First-principles data

| crystal | symmetry | system | method | remark | theoretical band gap [eV] | observed |
|---|---|---|---|---|---|---|
| NaLiSn2Br6 | R3 | - | HISS+SOC | - | 3.9 | - |
| BaCu4As2 | Cmmm | +2.4% biaxial strain in the (100) plane, other dimensions held | r²SCAN | - | 0.0 | - |
| rhombohedral boron subphosphide | R-3m | at 15 GPa | HSEsol | doubtful: the k-points may have missed a band edge, or a crossing of bands | 3.4 | B6P (rhombohedral, R-3m) at ambient pressure: band gap 3.4 eV (298 K, indirect) |
| rhombohedral AuGeAs | R3m | - | GW (G₀W₀@r2SCAN) | - | 1.1 | - |